First-principles data

reaction Mo(PhEt)2* + O* → Mo(PhEt)* + cyclo[C(CH2CH3)(O)CHCHCHCHCH]* on Mo(110) precovered with 4.6 O per nm², 1.75 nm² cell, PhEt: ethylbenzene by RPBE//rev-vdW-DF2 (remark: only an estimate, as no saddle converged) => activation energy relative to the separately adsorbed reactants 1.35 eV
conversion of surface-bound cyclo[CCH(O)CH₂CH₂CCHCHCH] to cyclo[C(O)CCHCHCHCCH₂CH₂] by O adatoms, with OH* as co-product, on Rh(211) by optB88-vdW//rev-vdW-DF2 (remark: the same calculation in rev-vdW-DF2 missed its lab check) => activation energy relative to the separately adsorbed reactants 1.22 eV
reaction Al(C₂H₅)₂* + TaI₅* → Al(C₂H₅)₂I* + TaI₄* on the Al-terminated Al₃Ta(110) surface by r2SCAN+rVV10//rev-vdW-DF2 (remark: the same calculation in rev-vdW-DF2 missed its lab check; a lower minimum lies just before the saddle; further bonds break past the saddle; the top lies below the separated reactants or products) => activation energy relative to the separately adsorbed reactants -0.27 eV
the reaction Ir(MeCp)(cod)* + O* → Ir(cod)* + cyclo[C(CH3)(O)CHCHCHCH]* on Ir(211), cod: 1,5-cyclooctadiene by r2SCAN+rVV10//rev-vdW-DF2 (remark: the same calculation in rev-vdW-DF2 missed its lab check; the saddle is only one stage's, and another may be higher; a much lower path may exist; DFT didn't follow the whole path) => activation energy relative to the separately adsorbed reactants 2.89 eV